BaCuAs (barium copper arsenide) [P63/mmc] / DFT-r2SCAN / mean atomic volume: 25.1 A^3/atom
ScRhGe [Pnma], (210) surface / DFT-r2SCAN / specific surface energy: 1.66 J/m²
Sc2Ti2O7 (scandium titanium oxide) [C2/m], gap: HSE06, wavelength: 589, thickness: 500 / an independent-particle absorption spectrum (r2SCAN, shifted to HSE06's gap) / calculated absorption onset offset E_onset − Eg: 0.16 eV / refractive index n (λ = 589 nm): 2.03 / birefringence Δn at 589 nm: 0.073
La2Ni4ZnGe3 (lanthanum nickel zinc germanide) [P4mm] / DFT-r2SCAN / mass per unit volume: 7.62 g/cm³ / ΔE vs. competing phases: 45 meV/atom / cohesive energy: 4.54 eV per atom / density of states at the Fermi level: 0.74 per eV per atom
Gd2W2O9 (gadolinium tungsten oxide) [P21/c] / DFT-r2SCAN / shear modulus: 59 GPa / Young's modulus of elasticity: 153 GPa
Nb3N2 (niobium nitride) [R-3c] / DFT-HSE06 / calculated band-gap energy: 0.00 eV
Tb2C3N6 [C2/m] / DFT-HSE06 (remark: 4f levels left out) / calculated minimum vertical gap between the valence and conduction bands: 3.75 eV
Hf2Ti3N4 [P-3m1] / DFT-r2SCAN / total magnetic moment per atom: 0.00 μB/atom
TiCrLaCaO6 [Pc] / Boltzmann equation in r2SCAN+U / wave-like tunneling fraction of the lattice thermal conductivity at 600 K from the Boltzmann transport equation with r2SCAN+U: 31.58 % / r2SCAN+U BTE mode-averaged phonon linewidth normalized by frequency at 600 K: 5.03 %
HgSn2As2 [R-3m] / r2SCAN+rVV10 / mean atomic volume: 24.7 A^3/atom
GdIr3B2 [P6/mmm] / DFT-r2SCAN / incompressibility: 263 GPa
Ti-V-Fe compound TiVFe6 [P4/mmm], double counting: fixed, bands: r2scan, kelvin: 600 / r2SCAN+DMFT at 600 K with a fixed double counting / resistivity change with the assumed scattering rate scaled by 0.1: 27 % / thermoelectric power factor S²σ of the paramagnetic phase at 600 K from DMFT: 0.9 μW/(cm K²) / κel (DMFT, PM phase, T = 600 K): 14.8 W/m-K